Computed values

crystal & system & theory & remark & energy of reaction with all species adsorbed separately [eV] \\
\hline
reaction MoCpN* → Mo(Cp)* + N* on Mo(110) & - & optB88-vdW//rev-vdW-DF2 & this method puts whole depositions too far uphill & 0.39 \\
surface step Zn(C$_2$H$_5$)(acac)* → Zn(C$_2$H$_5$)* + acac* on the Ru(0001) surface & acac: acetylacetonate & r2SCAN+rVV10//rev-vdW-DF2 & this method puts whole depositions too far uphill & 0.06 \\